{"compound": "Mg4SnSe2Te3", "space_group": "R3m", "system": "+1% biaxial strain in the (0001) plane", "method": "r2SCAN meta-GGA", "out-of-plane strain ε⊥ for the (0001) orientation [%]": -0.687}
{"compound": "YAl2", "space_group": "P6/mmm", "system": "+2% biaxial strain in the (0001) plane", "method": "r2SCAN meta-GGA", "out-of-plane strain ε⊥ for the (0001) orientation [%]": -2.359}